HfGeSi2O8 (Pmmm, orthorhombic) (+1.2% uniaxial strain along [100]) was studied in PBE, where its average electron effective mass equals 0.39 m0.
Within vdW-DF-cx, GeSiO4 (C2) (-3.6% biaxial strain in the (001) plane) is found to have an average electron effective mass of 0.79 m0.
CsKPdF6 (cesium potassium palladium fluoride) (F-43m, cubic) was studied in PBE, where its average electron effective mass equals 3.06 m0.
Within revPBE+D3, Mg6CdZnO8 (magnesium cadmium zinc oxide) (Cmmm, orthorhombic) is found to have an average electron effective mass of 0.30 m0.
Within r2SCAN, α-tungsten(VI) oxide (P4/nmm, tetragonal) (-0.5% biaxial strain in the (100) plane) (remark: doubtful) is found to have an average electron effective mass of 0.27 m0. In the lab, unstrained WO3 (P21/c) shows an electron mass of 0.9 m_e (298 K, approximate value).
Pb2HfTiO6 (lead hafnium titanium oxide) (P4mm, tetragonal) (-1% biaxial strain in the (001) plane) was studied in SCAN (remark: doubtful), where its average electron effective mass equals 1.05 m0.
SrCaAsI (Pmm2, orthorhombic) was studied in r2SCAN, where its average electron effective mass equals 0.31 m0.
PbAl2HfO6 (I-42m) was studied in PBEsol, where its average electron effective mass equals 1.00 m0.
ZnMnS2 (zinc manganese sulfide) (R3m, rhombohedral) was studied in r2SCAN (remark: not the ground state), where its average electron effective mass equals 1.30 m0.
Within GLLB-SC, TiSiO4 (I41md) (remark: doubtful) is found to have an average electron effective mass of 2.97 m0.
LiBrF6 (R-3) was studied in PBEsol (remark: doubtful), where its average electron effective mass equals 7.23 m0.
Sc4AlGaN6 (C2/m) (+2.4% biaxial strain in the (001) plane) was studied in LDA (VWN), where its average electron effective mass equals 0.36 m0.
gallium nitride (+0.5% uniaxial strain along [11-20]) was studied in PBE, where its average electron effective mass equals 0.15 m0. As measured, unstrained GaN (wurtzite, P63mc) has an electron mass of 0.2 m_e (300 K).
Within PW91, an isolated sheet of indium monosulfide (+0.5% biaxial strain in its plane) (remark: doubtful) is found to have an average electron effective mass of 0.44 m0.
anhydrite (calcium sulfate) was studied in r²SCAN+rVV10, where its average electron effective mass equals 0.52 m0.
SnPb2SeTe2 (P-3m1) was studied in LDA (remark: doubtful: the gap is so narrow that the bands may be inverted), where its average electron effective mass equals 0.11 m0.